Simulation summary

Q: What does hybrid DFT (HSE06) give for a (100) film of BaRhPdSb2 (about 9 Å thick (on the ordered crystal's own axes), with Co for the outermost Rh)?
A: The electronic density of states near the Fermi level (within about 0.2 eV) is 0.373 states/eV per atom, the spin polarization P close to the Fermi level is 8.33 % and the maximum spin magnetic moment on a single atom is 1.879 Bohr magnetons.

Task: estimate the DFT-PBEsol result for neutral iron on the rhodium site (site 2 of 5) in CrFeRh14 [P4/mmm, tetragonal] (32-atom supercell, elemental reference states).
Answer: formation enthalpy -0.3 eV

Q: What does DFT-PBEsol give for a neutral vacancy on the phosphorus sublattice in UNi2P2 [I4/mmm, tetragonal] (cell size N_atoms = 25)?
A: The electronic density of states near the Fermi level (within about 0.4 eV) is 1.345 states/eV per atom, the spin polarization P close to the Fermi level is 46.51 %, the total spin magnetic moment of the cell is 7.49 Bohr magnetons and the maximum spin magnetic moment on a single atom is 1.389 Bohr magnetons.

Q: What does MACE-MPA-0 (machine-learned potential) give for Mn3Cr5Co [Imm2, orthorhombic]?
A: The cell volume per atom is 12 Å³/atom.

Task: estimate the DFT (r2SCAN) result for a neutral Si vacancy (site 3 of 3) in WTiSi3C5 [P3m1] (40-atom cell).
Answer: avg. 1NN radial relaxation around the defect (+ outward, − inward) 0.202 Å and maximum host-atom displacement Δr_max 0.265 Å

Task: estimate the PET-OMat-S (machine-learned potential) result for FeIr3Ga2 [P4/mmm, tetragonal] (remark: without LO-TO splitting).
Answer: ω_max(Γ) 257 1/cm

Task: estimate the HISS+SOC result for Ta5Cr [Cmmm, orthorhombic].
Answer: electronic density of states near the Fermi level (within about 0.2 eV) 0.860 states/eV per atom

Task: estimate the hybrid DFT (HSE06) result for a platinum substitutional on germanium in Hf3Ge2 [P4/mbm, tetragonal] (substitution level 1/12).
Answer: substitution energy 0.0 eV

Task: estimate the mTASK result for the (0 1 0) facet of cobaltite (CoAsS) (5.5 Å thin film).
Answer: theoretical minimum direct energy gap 0.647 eV

Task: estimate the r²SCAN+rVV10 result for the (110) surface of Cs2Pt2NiSe4 [Fmmm] (5.7 Å film).
Answer: surface energy 0.9 J/m2

Task: estimate the PBEsol+DMFT result for the (0001) surface of MgFe6Ge4 [R-3m] (6.5 Å film).
Answer: highest long-lived on-site d-electron moment in the paramagnetic (PM) phase 1.885 Bohr magnetons, instantaneous d-shell moment (maximum over sites) 2.403 Bohr magnetons and effective mass enhancement 4.787

Task: estimate the PET-OMat-S (machine-learned potential) result for the (0 1 0) facet of PdAu2Sn4 [C2/m, monoclinic] (10.4 Å thin film).
Answer: surface energy 0.7 J/m2